DFT results

Within SCAN+rVV10, RhAg2RbF6 in #148 is found to have a mh* (harmonic average over directions) of 6.787 m_0. Within LDA, MgCd3S3Se in #160 is found to have a mh* (harmonic average over directions) of 0.347 m_0. Within PBEsol, BiTl2YS4 in #10 is found to have a mh* (harmonic average over directions) of 0.391 m_0, a Hill-averaged shear modulus GH of 26.44 GPa, a VRH Young's modulus of 67.38 GPa, a Poisson's ratio (Voigt–Reuss–Hill average) of 0.274, a longitudinal acoustic velocity (polycrystalline average) of 3.549 km/s and a transverse elastic wave velocity in the polycrystal of 1.979 km/s. BaAu2SnTe2Se2 in C2 was studied in BEEF-vdW, where its mh* (harmonic average over directions) equals 0.852 m_0. Within LDA, SrCO3 in #11 is found to have a mh* (harmonic average over directions) of 1.814 m_0. Al3P2As in #21 was studied in r2SCAN, where its mh* (harmonic average over directions) equals 0.331 m_0. Within r2SCAN+D3(BJ)-ATM, CdCa2O3 in #71 is found to have a mh* (harmonic average over directions) of 1.568 m_0. RuZrTe in #216 was studied in PBEsol, where its mh* (harmonic average over directions) equals 0.726 m_0, its Hill-averaged shear modulus GH equals 67.20 GPa, its VRH Young's modulus equals 176.4 GPa, its C11 equals 251.3 GPa and its C12 equals 109.3 GPa.